Simulation summary

compound  system  method  remark  Ti 2p3/2 core-level binding energy relative to EF (calibrated against one experimental peak) [eV]
bare, unpassivated (001) surface of the C54 polymorph of TiSi₂  surface Ti atom (bonded to 8 Si, and to N of the adsorbate; 0.2 Å above the adsorbate-free surface's top heavy atom; one of 2 alike) beside intact adsorbed HfCp(NMe2)3, coverage 0.64 per nm²  RPBE ΔSCF on r2SCAN+rVV10 geometries  its lab check passed, but had no case like this; the thin slab distorts; the surface is metastable, as it has a lower form; partly dissociated, with a bond stretched by over 18%; its calibration, in a metal, may not carry over  454.08
clean TiN(100) slab  surface Ti atom (bonded to 5 N, and to F of the adsorbate; 0.2 Å above the adsorbate-free surface's top heavy atom; one of 3 alike) beside reacted ClF3 (split into Cl (on Ti) and 3 × F (on Ti)), coverage 0.86 per nm²  RPBE ΔSCF on r2SCAN+rVV10 geometries  its lab check passed, but had no case like this; its calibration, in a metal, may not carry over; other products may be lower  455.65